DFT results

[r2SCAN+rVV10] Gd/Si co-doped ZrO2 (12.5/6.25 cat.%, antipolar o-phase, Pbca) with 3.12% of its O sites vacant for charge balance, no applied stress, one SQS realization with cell contents Zr26Gd4Si2O62: volume per cation site = 34.30 Å³
[r2SCAN+rVV10] polar Pca2₁ phase of Hf0.5Zr0.5O2 with 6.25 cat.% Ga and F on 3.12% of anion sites, stress-free cell, one SQS of composition Hf15Zr15Ga2O62F2, uniform +P to -P reversal, polar ↔ spacer layers (remark: another path to the same state is lower): volume per cation site (at the transition state) = 35.25 Å³, calculated band gap (at the transition state) = 5.01 eV
[r2SCAN+rVV10] Pca21-phase HfO2 doped with 6.25% Y and 6.25% Sc (cation-site basis) and containing 3.12% compensating O vacancies (O-site basis), σ = 0, Hf28Y2Sc2O62 SQS (one configuration), homogeneous P reversal through P4_2/nmc: volume per cation site (at the transition state) = 33.29 Å³, calculated band gap (at the transition state) = 4.56 eV
[r2SCAN+rVV10] Ce-doped polar orthorhombic ZrO2 (Pca2₁) with Ce on 6.25% of cation sites, (001) film, biaxial strain ε = 0%, one Zr30Ce2O64 quasirandom cell, lowest-lying unconstrained +P to −P path found, 32 f.u.: volume per cation site (at the transition state) = 34.45 Å³, calculated band gap (at the transition state) = 2.58 eV
[r2SCAN+rVV10] wurtzite Al0.67Sc0.33N with Y on 16.7% of the cation sites, (0001) film at -3% biaxial strain, one quasi-random Al24Sc16Y8N48 cell: volume per cation site = 24.66 Å³, c/a ratio = 1.582, mean internal parameter u = 0.3889, mean in-plane stress (positive if tensile) = -6.8 GPa
[r2SCAN+rVV10] La-substituted wurtzite Al0.83Sc0.17N (16.7% cation-site substitution), zero stress, one Al32Sc8La8N48 SQS supercell, best unconstrained minimum-energy path found for switching 48 f.u.: volume per cation site (at the transition state) = 25.12 Å³, c/a ratio (at the transition state) = 1.566, calculated band gap (at the transition state) = 2.50 eV
[r2SCAN+rVV10] polar orthorhombic (Pca21) HfO2 with Ca on 3.12% of the cation sites and compensating vacancies on 1.56% of the O sites, (111) film at -1% biaxial strain, one quasi-random Hf31CaO63 cell, uniform polarization reversal with oxygen crossing the cation planes, through Pbcm: volume per cation site (at the transition state) = 32.33 Å³, calculated band gap (at the transition state) = 3.79 eV
[r2SCAN+rVV10] polar orthorhombic (Pca21) Hf0.5Zr0.5O2 with Ca on 3.12% of the cation sites and compensating vacancies on 1.56% of the O sites, (111) layer under equibiaxial strain of -2%, one Zr16Hf15CaO63 special quasi-random cell, domain-wall-free switching through Pbcm with oxygen displaced across the cation layers: volume per cation site (at the transition state) = 32.40 Å³, calculated band gap (at the transition state) = 3.68 eV
[r2SCAN+rVV10] Mg and Hf co-doped wurtzite GaN (25% and 25% of cation sites, respectively), σ = 0, Ga24Mg12Hf12N48 SQS (one configuration), homogeneous P reversal, wurtzite → h-BN-like → inverted wurtzite: volume per cation site (at the transition state) = 23.95 Å³, c/a ratio (at the transition state) = 1.293, calculated band gap (at the transition state) = 1.90 eV
[r2SCAN+rVV10] antipolar orthorhombic (Pbca) ZrO2 with Yb on 18.8% of the cation sites and compensating vacancies on 4.69% of the O sites, stress-free, one quasi-random Zr26Yb6O61 cell (remark: a more distorted form of the stress-free antipolar phase is lower): volume per cation site = 34.33 Å³
[r2SCAN+rVV10] polar orthorhombic (Pca21) ZrO2 with Ba on 3.12% of the cation sites and compensating vacancies on 1.56% of the O sites, ε = +1% (biaxial), (001) film, Zr31BaO63 SQS supercell, uniform P reversal along the tetragonal-mediated path (remark: the tetragonal structure is no minimum here, so the path may pass by others): volume per cation site (at the transition state) = 34.87 Å³, calculated band gap (at the transition state) = 4.21 eV
[r2SCAN+rVV10] polar orthorhombic (Pca21) Hf0.5Zr0.5O2 with Al on 6.25% of the cation sites and compensating vacancies on 1.56% of the O sites, (111) film, equibiaxial strain -1%, one SQS realization, cell contents Hf15Zr15Al2O63: volume per cation site = 32.89 Å³, mean polar displacement of the anions from their fluorite sites = 0.234 Å, mean in-plane stress (positive if tensile) = -3.4 GPa